First-principles data

In3GaAs2P2 in Pmm2 was studied in r2SCAN, where its unit-cell parameter a equals 4.165 Å, its lattice parameter b equals 4.154 Å, its lattice parameter c equals 11.84 Å, its D_calc equals 5.074 g/cm^3, its mean nearest-neighbor separation equals 2.530 Å and its average bond length from P to its 4 closest atoms equals 2.526 Å.